Simulation summary

At the DFT (r2SCAN) level, amorphous aluminum hafnium lanthanum oxide (Al0.49Hf0.39La0.12O1.695) (remark: a learned potential made the glass) shows a static dielectric constant of 15.5.

At the DFT (r2SCAN) level, amorphous zinc magnesium aluminum oxide (Zn0.54Mg0.27Al0.19O1.095) (remark: a learned potential made the glass) shows a static dielectric constant of 10.9.

At the DFT (r2SCAN) level, amorphous Al45Hf38La17 oxide (remark: a learned potential made the glass) shows a static dielectric constant of 14.8.

At the DFT (r2SCAN) level, amorphous hafnium tantalum oxide (Hf0.6Ta0.4O2.2) (remark: a learned potential made the glass) shows a static dielectric constant of 17.7.

At the DFT (r2SCAN) level, a-AlLaHfSiON (20.2 at.% Al, 11.9 at.% La, 5.3 at.% Hf, 3.7 at.% Si, 44.1 at.% O and 14.7 at.% N) (remark: a learned potential made the glass) shows a static dielectric constant of 15.2.

At the DFT (r2SCAN) level, a-IGTO (In:Ga:Sn = 45:36:19) (remark: a learned potential made the glass) shows a static dielectric constant of 14.5.

At the DFT (r2SCAN) level, amorphous aluminum silicon yttrium lanthanum oxide (Al0.51Si0.2Y0.15La0.14O1.6) (remark: a learned potential made the glass) shows a static dielectric constant of 11.0.

According to DFT (r2SCAN), amorphous silicon magnesium aluminum oxide (Si0.41Mg0.31Al0.28O1.55) (remark: a learned potential made the glass) has a static dielectric constant of 6.62.

At the DFT (r2SCAN) level, a-SiBON (30.2 at.% Si, 8.5 at.% B, 37.4 at.% O and 23.9 at.% N) (remark: a learned potential made the glass) shows a static dielectric constant of 5.09.

At the DFT (r2SCAN) level, amorphous tantalum titanium oxide (Ta0.6Ti0.4O2.3) (remark: a learned potential made the glass) shows a static dielectric constant of 23.8.

At the DFT (r2SCAN) level, amorphous titanium tantalum aluminum niobium oxide (Ti0.67Ta0.14Al0.12Nb0.07O2.045) (remark: a learned potential made the glass) shows a static dielectric constant of 25.3.

According to DFT (r2SCAN), amorphous hafnium zirconium yttrium scandium oxide (Hf0.36Zr0.28Y0.2Sc0.16O1.82) (remark: a learned potential made the glass) has a static dielectric constant of 20.1.

According to DFT (r2SCAN), amorphous Si46Te54 (remark: a learned potential made the glass) has a static dielectric constant of 11.6.

According to DFT (r2SCAN), amorphous silicon phosphorus zinc aluminum oxide (Si0.36P0.25Zn0.23Al0.16O1.815) (remark: a learned potential made the glass) has a static dielectric constant of 5.63.

According to DFT (r2SCAN), a-Te-Se-Ga-Ge (30 at.% Se, 17 at.% Ga and 10 at.% Ge, balance Te) (remark: a learned potential made the glass) has a static dielectric constant of 16.0.

At the DFT (r2SCAN) level, amorphous aluminum zirconium tantalum oxide (Al0.4Zr0.31Ta0.29O1.945) (remark: a learned potential made the glass) shows a static dielectric constant of 14.3.

According to DFT (r2SCAN), amorphous Ta65Hf35 oxide (remark: a learned potential made the glass) has a static dielectric constant of 17.1.

According to DFT (r2SCAN), a-SiMgLaAlON (24.1 at.% Si, 6.6 at.% Mg, 4.3 at.% La, 3.9 at.% Al, 48.8 at.% O and 12.2 at.% N) (remark: a learned potential made the glass) has a static dielectric constant of 8.61.

At the DFT (r2SCAN) level, a-Ge-Al-La-O (cation ratio Ge:Al:La = 85:10:5) (remark: a learned potential made the glass) shows a static dielectric constant of 7.48.

At the DFT (r2SCAN) level, amorphous silicon germanium zinc oxide (Si0.73Ge0.22Zn0.05O1.95) (remark: a learned potential made the glass) shows a static dielectric constant of 4.73.

At the DFT (r2SCAN) level, amorphous Si55La26Zr19 oxynitride with 35% N (remark: a learned potential made the glass) shows a static dielectric constant of 13.9.

At the DFT (r2SCAN) level, amorphous silicon calcium strontium oxide (Si0.53Ca0.3Sr0.17O1.53) (remark: a learned potential made the glass) shows a static dielectric constant of 8.31.

According to DFT (r2SCAN), a-AlLaON (31.8 at.% Al, 11.8 at.% La, 38.3 at.% O and 18 at.% N) (remark: a learned potential made the glass) has a static dielectric constant of 16.2.

According to DFT (r2SCAN), amorphous Zn69W17Ga14 oxide (remark: a learned potential made the glass) has a static dielectric constant of 12.2.